Computed values

## La4Te7 [Cmm2], I replacing Te (5-fold site), 1 in 21
r²SCAN results
remark: doubtful
substitution energy: 0.07 eV